When interstitial O atom in the vicinity of the a-ZrO2/a-Al2O3 interface (a-Al2O3 side, 2.6 Å from interface 2, nearest neighbors 2 Al and 1 O (q = +2), 3 Al (q = -2)) is calculated with HSE (remark: one site in one model; a metastable level; the glass itself may hold the carrier; this method missed its lab check), the transition level above valence band of amorphous ZrO2 (+1/0) is 0.84 eV, the transition level below conduction band of amorphous ZrO2 (+1/0) is 4.22 eV, the transition level above valence band of amorphous Al2O3 (+1/0) is 0.53 eV and the transition level below conduction band of amorphous Al2O3 (+1/0) is 4.91 eV.